Computed values

GGA-PBE predicts that cubic GaCrSe2 (#227) has a density of 5.61 g/cm³, an energy above competing phases of 139 meV/atom, a cohesive energy of 3.37 eV/atom and a states at Fermi level of 0.36 per eV per atom.
GGA-PBE gives orthorhombic PbPdO2 (#74) a density of 9.11 g/cm³, an energy above competing phases of -19 meV/atom, a cohesive energy of 4.02 eV/atom and a states at Fermi level of 0.05 per eV per atom.
r2SCAN meta-GGA predicts that tetragonal V5Ge2Si (#140) has a density of 6.56 g/cm³, an energy above competing phases of 99 meV/atom, a cohesive energy of 4.88 eV/atom and a states at Fermi level of 0.56 per eV per atom.
r2SCAN meta-GGA predicts that LaPtGa (P213) has a density of 9.32 g/cm³, an energy above competing phases of 50 meV/atom, a cohesive energy of 5.22 eV/atom and a states at Fermi level of 0.41 per eV per atom.
GGA-PBE gives cubic V3Pt (#221) a density of 10.28 g/cm³, an energy above competing phases of 193 meV/atom, a cohesive energy of 5.66 eV/atom and a states at Fermi level of 1.70 per eV per atom.
r2SCAN+rVV10 predicts that Li2HgCl4 (I-4) has a density of 3.55 g/cm³, an energy above competing phases of 55 meV/atom and a cohesive energy of 2.84 eV/atom.
r2SCAN meta-GGA gives monoclinic Ba3WB2O9 (#8) a density of 5.60 g/cm³ and a cohesive energy of 6.32 eV/atom.
r2SCAN meta-GGA gives tetragonal Li2Ni3P3 (#129) a density of 4.54 g/cm³, an energy above competing phases of 24 meV/atom, a cohesive energy of 4.06 eV/atom and a states at Fermi level of 0.55 per eV per atom.
r2SCAN meta-GGA predicts that tetragonal PdVTe (#119) has a density of 7.45 g/cm³, an energy above competing phases of 330 meV/atom, a cohesive energy of 3.84 eV/atom and a states at Fermi level of 0.49 per eV per atom.
r2SCAN+U gives monoclinic Ca7Mn3F20 (#10) a density of 3.56 g/cm³ and an energy above competing phases of 18 meV/atom.
r2SCAN meta-GGA gives orthorhombic Na2Pb2Si2O9 (#63) a density of 5.31 g/cm³ and a cohesive energy of 4.78 eV/atom.
r2SCAN+U predicts that CuMn2F6 (P-1) has a density of 4.23 g/cm³ and an energy above competing phases of 0 meV/atom.
r2SCAN+U predicts that orthorhombic Co3FeO4 (#23) has a density of 5.13 g/cm³ and an energy above competing phases of 57 meV/atom.
r2SCAN meta-GGA gives tetragonal Ca2MgMn2As2O2 (#119) a density of 4.38 g/cm³, an energy above competing phases of 236 meV/atom, a cohesive energy of 4.29 eV/atom and a states at Fermi level of 0.16 per eV per atom.
r2SCAN+rVV10 gives trigonal Th2CF2 (#164) a density of 10.09 g/cm³, a cohesive energy of 6.95 eV/atom and a states at Fermi level of 0.272 per eV per atom.
r2SCAN meta-GGA gives ilmenite-type ZnSiO3 (#148) a density of 5.24 g/cm³, an energy above competing phases of 115 meV/atom and a cohesive energy of 5.31 eV/atom. Measurements on ZnSiO3 (R-3) find a density of 5.253 g/cm³ (ilmenite, X-ray density, powder X-ray diffraction).
r2SCAN meta-GGA predicts that monoclinic K2ThO3 (#15) has a density of 5.33 g/cm³, an energy above competing phases of -85 meV/atom and a cohesive energy of 5.51 eV/atom. In experiments on K2ThO3 (C2/c), the density is 5.4 g/cm³ (monoclinic, Li2TiO3 type, experimental density).
r2SCAN meta-GGA gives cubic ReFe4Ru7Ga4 (#215) a density of 10.96 g/cm³, an energy above competing phases of 39 meV/atom, a cohesive energy of 5.28 eV/atom and a states at Fermi level of 0.55 per eV per atom.
r2SCAN meta-GGA gives tetragonal Cr4FeGaSi2 (#140) a density of 6.22 g/cm³, an energy above competing phases of 31 meV/atom, a cohesive energy of 4.00 eV/atom and a states at Fermi level of 0.57 per eV per atom.
HSEsol predicts that tetragonal Ag2SnTe2 (#129) has a density of 7.73 g/cm³ and an energy above competing phases of 17 meV/atom.
GGA-PBE gives cubic Li2AgAs (#216) a density of 5.14 g/cm³, an energy above competing phases of 21 meV/atom, a cohesive energy of 2.65 eV/atom and a states at Fermi level of 0.004 per eV per atom.
GGA-PBE predicts that trigonal La2Mg3Bi4 (#164) has a density of 6.43 g/cm³, an energy above competing phases of 18 meV/atom and a cohesive energy of 3.14 eV/atom.
r2SCAN meta-GGA predicts that monoclinic Cd2(CN2)F2 (#12) has a density of 4.95 g/cm³, an energy above competing phases of 36 meV/atom and a cohesive energy of 4.06 eV/atom.
r2SCAN meta-GGA gives tetragonal SrNiGe3 (#107) a density of 6.37 g/cm³, an energy above competing phases of -14 meV/atom, a cohesive energy of 4.08 eV/atom and a states at Fermi level of 0.34 per eV per atom.